First-principles data

Compound & Space group & Case & Theory & Remark & Result & experiment \\
\hline
TaHfBa₂O₆ & #225 & - & OFR2 & doubtful & average DOS within approximately ±0.4 eV of the Fermi level 0.191 states/eV per atom & - \\
Ag₂Co₃ & #156 & - & DFT-PBEsol & - & lattice constant a 2.645 Å; c 21.54 Å & - \\
GaY₄AsS₂ & #10 & substitutional Cl on the S site (site 2 of 2), 1 of 8 replaced & DFT-HSE06 & - & average DOS within approximately ±0.4 eV of the Fermi level 0.223 states/eV per atom & - \\
KCs₂I₃ & #164 & (112̄0) facet, 10.5-Å-thick slab & DFT-HSE06 & - & average nearest-neighbor distance 3.633 Å; z_max − z_min of the slab's atomic positions 8.336 Å; shortest interatomic distance d_min 3.435 Å & - \\
NbTi₈ & #139 & (001) facet, 8.0-Å-thick slab & vdW-DF2 & - & average DOS within approximately ±0.2 eV of the Fermi level 1.939 states/eV per atom & - \\
ordered TiMoSe₀.₅Te₃.₅ & #156 & - & r²SCAN+rVV10 & - & lattice constant a 3.604 Å; c 27.76 Å & - \\
TaHfC₂ & #166 & neutral missing Ta atom, 28-atom cell, μi = μi(pure element) & DFT-r2SCAN & - & defect formation enthalpy ΔHf 6.04 eV & - \\
Zn₆Sr₅ & #12 & - & vdW-DF-cx & - & average DOS within approximately ±0.4 eV of the Fermi level 0.805 states/eV per atom & - \\
SnPt4S10 & C2/m & - & r²SCAN+D3(BJ) & - & lattice constant a 21.38 Å; lattice parameter b 3.569 Å; c 8.219 Å & - \\
Ni₂SmGe₂ & #139 & - & DFT-r2SCAN & - & average DOS within approximately ±0.2 eV of the Fermi level 1.463 states/eV per atom; DOS spin polarization near EF 46.16 %; highest spin moment of any atom 5.278 Bohr magnetons & - \\
GaInScN₃ & #5 & neutral missing Sc atom (site 2 of 2), 48-atom supercell & DFT-r2SCAN & - & average displacement of first-nearest-neighbor atoms away from the defect site 0.156 Å; maximum host-atom displacement 0.302 Å & - \\
luzonite Cu₃AsS₄ & - & substitutional In on the Cu site (site 1 of 2), 1 of 12 replaced & vdW-DF2 & - & average DOS within approximately ±0.4 eV of the Fermi level 0.295 states/eV per atom & - \\
Pd₂La₂Te & #127 & (100) facet, 11.7-Å-thick slab & mBEEF & - & calculated electronic band gap 0.00 eV & - \\
La2Pd3TiSn4 & C222 & Bi substituting for Sn (site 2 of 3), 1 in 12 & DFT-HSE06 & - & average DOS within approximately ±0.4 eV of the Fermi level 0.383 states/eV per atom & - \\
Ti2NbZn & I4/mmm & - & DFT-PBEsol & - & lowest zone-center optical phonon frequency (negative if imaginary) 161.4 cm-1 & - \\
Sc6SbAs3S2 & P-1 & neutral As vacancy (site 1 of 2), 36-atom cell, from the pure elements & DFT-PBEsol & - & defect formation enthalpy ΔHf 3.28 eV & - \\
Pd4Ag & R-3m & neutral Pd vacancy (next to 12 Pd), 35-atom cell, Pd-rich & DFT-r2SCAN & - & defect formation enthalpy ΔHf 1.26 eV & - \\
rock salt GaN & #225 & substitutional Cr on the Ga site, 1 of 27 replaced & DFT-r2SCAN & - & substitutional energy -1.27 eV & - \\
Al₈Cu₄Zr & #71 & neutral missing Al atom (14-fold site), 26-atom supercell & DFT-r2SCAN & - & average displacement of first-nearest-neighbor atoms away from the defect site -0.021 Å; maximum host-atom displacement 0.128 Å & - \\
Lu₃Y₂LaN₆ & #12 & - & DFT-r2SCAN & doubtful & average electron effective mass 0.20 m₀ & - \\
VNb₂TaC₂ & #156 & (112̄0) facet, 7.7-Å-thick slab & rev-vdW-DF2 & - & electron work function 3.63 eV & - \\
ZnLaPO & #129 & (100) facet, 8.0-Å-thick slab & N12-SX & - & calculated Eg^dir 2.126 eV & bulk ZnLaPO (P4/nmm): band gap 1.5 eV (approximate) \\
Co₄ZrP₂ & #136 & (001) facet, 5.2-Å-thick slab & PBEsol+DMFT & - & calculated electronic band gap 0.00 eV & - \\
Co₅Rh₃Ru & #42 & - & DFT-r2SCAN & - & ΔEf 0.08 eV atom⁻¹ & - \\